Computed values

Crystal & Space group & Case & Functional & Remark & Result \\
\hline
monoclinic HfO₂ & - & O vacancy defect complexed with Hf-site Si, lowest-energy configuration for each charge state & HSE06 & not checked against measurements & lowest principal value of the defect elastic dipole, q = +2, Fermi energy at the valence-band maximum (expansion positive) -15.9 eV; middle principal elastic dipole moment at charge +2, Fermi level at VBM (sign convention: positive expands the crystal) -5.1 eV; most positive principal value of the elastic dipole tensor for charge state +2, Fermi level pinned at the VBM (positive for an expansive defect) 11.8 eV \\
3C-SiC & F-43m & vacancy of Si, in its lowest form at each charge & r²SCAN & the same atoms are lower as another defect; not checked against measurements & lowest principal value of the defect elastic dipole, q = +1, Fermi energy at the valence-band maximum (expansion positive) 2.1 eV; middle principal elastic dipole moment at charge +1, Fermi level at VBM (sign convention: positive expands the crystal) 4.1 eV; most positive principal value of the elastic dipole tensor for charge state +1, Fermi level pinned at the VBM (positive for an expansive defect) 7.7 eV \\